First-principles data

hexagonal O₂Si (P6₃22, no. 182), Re_Si defect, sublattice concentration 1/12 / r²SCAN (remark: doubtful: the cell's symmetry or starting geometry may have kept it from a lower structure) / ⟨d_NN⟩ (dopant site, 4-fold coordination) 1.895 Å
rhombohedral Au₂InSb(11-20) surface (R-3m, no. 166), 10.4-Å-thick slab / PBEsol+D3(BJ) (remark: doubtful: the cell's symmetry or starting geometry may have kept it from a lower structure) / mean density of states in a window of roughly ±0.2 eV centred on E_F 0.536 states/eV per atom
rhombohedral ordered ScP₀.₅As₀.₅ (R-3m, no. 166) / rev-vdW-DF2 / mean density of states in a window of roughly ±0.4 eV centred on E_F 0.150 states/eV per atom
tetragonal CuHfPd₂(110) surface (P4/mmm, no. 123), 7.1-Å-thick slab / GGA-PBEsol / calculated E_g 0.0 eV
tetragonal AgAl₂Cu₄ (I4/mmm, no. 139) / PET-OMat-S (machine-learned potential) / Hill-averaged shear modulus G_H 37.13 GPa / E_VRH 100.8 GPa / C11 129.5 GPa / C12 116.0 GPa / C13 107.1 GPa / C33 142.4 GPa
hexagonal Br₂INa (P6₃/mmc, no. 194) / PET-OMat-S (machine-learned potential) (remark: without LO-TO splitting) / highest Γ-point phonon frequency 202 cm^-1
Li2UN2 (P-3m1), (11-20) surface, 6.9 Å film / r²SCAN / mean density of states in a window of roughly ±0.2 eV centred on E_F 0.300 states/eV per atom / spin polarization near the Fermi level 99.97 % / largest atomic spin magnetic moment 1.902 μ_B
orthorhombic Ir₃Rh₅ (Pmm2, no. 25), V_Ir (q = 0) defect (site 1 of 2), 32-atom simulation cell / HSE / mean density of states in a window of roughly ±0.4 eV centred on E_F 0.868 states/eV per atom
trigonal NTi₂(10-11) surface (P-31m, no. 162), 9.7-Å-thick slab / r²SCAN / surface energy 2.4 J/m²
Mg5Pt6In (Immm) / SevenNet-l3i5 (machine-learned potential) / bulk modulus K 136 GPa
TiAl3-type Pd₃Ta, Rh_Ta defect, sublattice concentration 1/9 / r2SCAN+SOC (remark: doubtful: it includes the strain energy of another functional's geometry) / energy of substitution 1.9 eV
Nb4SiBi2, (100) film, about 10 Å thick (on the ordered crystal's own axes), with V for the outermost Nb / GGA-PBEsol / WF 4.5 eV
hexagonal CaPd₂Sn(10-10) surface (P6₃/mmc, no. 194), 3.9-Å-thick slab / SevenNet-0 (machine-learned potential) / surface energy 1.0 J/m²
Mo2Se3Te (R3m), neutral Se vacancy (site 1 of 3), 24-atom cell, from the pure elements / HSE (remark: doubtful: it includes the strain energy of another functional's geometry) / energy of formation 3.2 eV
MgVO3 (Cmcm), Se substituting for O (2-fold site), 1 in 18 / B3PW91 / calculated widest DOS gap near the Fermi level E_F 3.329 eV / calculated E_LUMO − E_HOMO 3.329 eV / net spin magnetic moment per cell 6 μ_B / largest atomic spin magnetic moment 1.085 μ_B
orthorhombic HfOZnZr₂ (Cmc2₁, no. 36) / HSE / mean atomic volume 17 Å^3/atom